Calculated properties

Ga6O11Sr2 (Pnnm) by PBE0, of the electrons alone, at long wavelengths => birefringence 0.029, refractive index 1.795